DFT results

Calculations on TaN(001)/a-HfO2/TaN(001) stack with an interstitial O (N = 8.0×10¹³ cm⁻², 1.9 Å from the electrode's outermost plane at interface 2) with DFT-PBEsol (remark: one site in one model; includes a wider rearrangement of the stack; not checked against measurements) yield an E^f at E_F of the metal electrode, vs. O2 molecules of -4.37 eV.
Calculations on N on O's site in a stack of monoclinic ZrO2(010) between TiN(001) electrodes with 5.5 more O per nm² (0.7 Å from the electrode's outer plane at interface 1, at a site bonded to 1 Ti + 2 Zr, 9.2×10¹³ per cm²) with DFT-HSE06 (remark: one site in one model; the defect moves or rebonds away from this site; includes another atom's leaving its site; includes a wider rearrangement of the stack; not checked against measurements) yield a formation energy with E_F at the electrode Fermi level, relative to N2 and O2 molecules of 2.81 eV.
With DFT-PBEsol, we obtain for the Si site occupied by Y in a stack of amorphous SiO2 between two Mo(110) contacts with an extra 1.8 O per nm² (in a-SiO2, 3.9 Å from the outermost atomic plane of the electrode at interface 1, coordinated by 4 O, 8.9×10¹³ cm⁻²) (remark: one site in one model; the defect moves or rebonds away from this site; includes a wider rearrangement of the stack; not checked against measurements) a formation energy at the electrode's Fermi level (against hcp Y and Si) of -3.55 eV.
Calculations on V_O in an W(110)/m-HfO2(010)/W(110) stack (in monoclinic HfO2, 9.7 Å from the outermost electrode layer at interface 1, site with 3 Hf nearest neighbours, areal density 9.4×10¹³ cm⁻²) with DFT-HSE06 (remark: one site in one model; not checked against measurements) yield an E^f at E_F of the metal electrode, vs. O2 molecules of 6.45 eV, a reaction energy for O scavenging from this site by the electrode, interstitial incorporation in its interior (negative = exothermic) of 7.11 eV and a ΔE_seg of O from this site to the nearer interface (negative = favourable) of 1.67 eV.
Calculations on oxygen vacancy defect in an amorphous SiO2 capacitor with top and bottom TaN(001) electrodes and 4.0 more oxygen atoms per nm² (in a-SiO2, 9.9 Å from the outermost atomic plane of the electrode at interface 2, coordinated by 2 Si, 8.0×10¹³ cm⁻²) with LAK (remark: one site in one model; not checked against measurements) yield an E^f at E_F of the metal electrode, vs. O2 molecules of 5.74 eV and a ΔE_seg of O from this site to the nearer interface (negative = favourable) of 1.90 eV.
Calculations on Al on Ti's site in a stack of orthorhombic Hf0.5Zr0.5O2 between TiN(111) electrodes with 5.6 more O per nm² (in the electrode's outer plane at interface 1, at a site bonded to 3 N + 3 O, 6.3×10¹³ per cm²) with LAK (remark: one site in one model; not checked against measurements) yield a ΔH_f at the electrode Fermi level vs. fcc Al and hcp Ti of 1.24 eV.
With LAK, we obtain for interstitial O in a stack of amorphous HfO2 between Ti3AlC(001) electrodes (4.0 Å inside the electrode from interface 1, 7.2×10¹³ per cm²) (remark: one site in one model; not checked against measurements) an E^f at E_F of the metal electrode, vs. O2 molecules of -4.06 eV.
Calculations on substitutional N at the O site in an amorphous HfO2 stack between TiN(001) electrodes (d = 2.4 Å from the electrode's outermost plane, interface 1, 2 Hf + 1 Ti coordination, 8.6×10¹³ cm^-2) with DFT-r2SCAN (remark: one site in one model; includes another atom's leaving its site; includes a wider rearrangement of the stack; not checked against measurements) yield a formation energy with E_F at the electrode Fermi level, relative to N2 and O2 molecules of 1.75 eV.
Calculations on Al on W's site in a stack of orthorhombic Hf0.5Zr0.5O2 between W(001) electrodes with 6.0 more O per nm² (in the electrode's outer plane at interface 1, at a site bonded to 2 O + 6 W, 7.5×10¹³ per cm²) with DFT-r2SCAN (remark: one site in one model; not checked against measurements) yield a formation energy at the electrode's Fermi level (against fcc Al and bcc W) of -1.31 eV.
With LAK, we obtain for interstitial N in a TiN(001)/a-SiO2/TiN(001) stack with an excess of 1.7 O per nm² (N = 8.6×10¹³ cm⁻², 2.0 Å from the electrode's outermost plane at interface 1) (remark: one site in one model; not checked against measurements) an E^f at E_F of the metal electrode, vs. N2 molecules of -0.09 eV.
With LAK, we obtain for interstitial O in a stack of amorphous Al2O3 between Mo(110) electrodes with 6.2 more O per nm² (N = 8.9×10¹³ cm⁻², 1.1 Å from the electrode's outermost plane at interface 2) (remark: one site in one model; not checked against measurements) an E^f at E_F of the metal electrode, vs. O2 molecules of -4.06 eV.
With DFT-HSE06, we obtain for N on O's site in a stack of amorphous Al2O3 between TiN(001) electrodes (2.1 Å from the electrode's outer plane at interface 1, at a site bonded to 3 Al + 1 Ti, 8.6×10¹³ per cm²) (remark: one site in one model; includes a wider rearrangement of the stack; not checked against measurements) a formation energy with E_F at the electrode Fermi level, relative to N2 and O2 molecules of 2.72 eV.
Calculations on an O vacancy in a stack of amorphous Ta2O5 between TiN(001) electrodes (7.4 Å from the electrode's outer plane at interface 1, in the amorphous Ta2O5, at a site bonded to 2 Ta, 8.6×10¹³ per cm²) with LAK (remark: one site in one model; not checked against measurements) yield an E^f at E_F of the metal electrode, vs. O2 molecules of 5.98 eV, an E(O in the electrode on an inner N site, that N displaced towards or into the interface) − E(O at this site) of 6.53 eV, a scavenging energy for moving this site's O into an existing N vacancy in the electrode (negative = favourable) of 1.36 eV and a ΔE_seg of O from this site to the nearer interface (negative = favourable) of 2.55 eV.
With DFT-PBEsol, we obtain for F_i in an amorphous-SiO2 stack bounded by Ru(0001) electrodes, with 1.1 more O atoms per nm² (electrode side of interface 2, 3.5 Å from the interface, 10.5×10¹³ /cm²) (remark: one site in one model; not checked against measurements) an E^f at E_F of the metal electrode, vs. F2 molecules of 2.80 eV.
Calculations on a Pt vacancy in a stack of monoclinic HfO2(010) between Pt(111) electrodes (at interface 1 in the electrode's terminating plane, bound to 1 O + 9 Pt, defect density 9.4×10¹³ per cm²) with DFT-r2SCAN (remark: one site in one model; not checked against measurements) yield a formation energy at the electrode's Fermi level (against fcc Pt) of 1.18 eV.
With DFT-r2SCAN, we obtain for interstitial O in a stack of amorphous ZrO2 between Pt(111) electrodes (0.9 Å from the electrode's outer plane at interface 2, 9.9×10¹³ per cm²) (remark: one site in one model; not checked against measurements) an E^f at E_F of the metal electrode, vs. O2 molecules of -1.29 eV.
Calculations on N on O's site in a stack of monoclinic HfO2(001) between TaC(001) electrodes (d = 2.1 Å from the electrode's outermost plane, interface 1, 2 Hf + 1 Ta coordination, 7.5×10¹³ cm^-2) with DFT-HSE06 (remark: one site in one model; not checked against measurements) yield a formation energy with E_F at the electrode Fermi level, relative to N2 and O2 molecules of 3.09 eV.